Computed values

| Formula | Symmetry | Method | Formation energy [eV per atom] | measured |
|---|---|---|---|---|
| Pb₇Bi₄Se₁₃ | C2/m, no. 12 | HSEsol | -0.51 | - |
| tetraberyllium boride | P4/nmm, no. 129 | HSE06+D3 | -0.01 | formation enthalpy -18.8 kcal/mol (298 K) |